Simulation summary

Formula; Case; Method; Remark; Result
reaction in which ClO⁻ in water oxidizes the silicon–silicon bond of the Si model cluster SiHF₂-SiH₃; explicit solvation by 3 extra waters, 1 molar etchant, oxidation in more than one elementary step; r²SCAN-D4/SMD//B3LYP-D4; "this method missed its lab check; no saddle was found, so a constrained structure stands in for it"; ΔG of TS2 relative to the separated reactants (Si–O formation and Si–O cleavage, 25 °C) 32.5 kJ mol⁻¹
aqueous Ge–Ge hydrolysis of the germanium model cluster GeH₂(GeH₃)–GeH₃; extra explicit H2O: 6, medium: pure water, mechanism: direct with no adduct; LC-ωPBE-D3(BJ)/SMD//B3LYP-D4; "this method missed its lab check; in ωB97M-V/SMD it lies below a neighboring minimum, so is no barrier from that side"; ΔG of TS2 vs. separated reactants (H transfer, 25 °C) 163.8 kJ mol⁻¹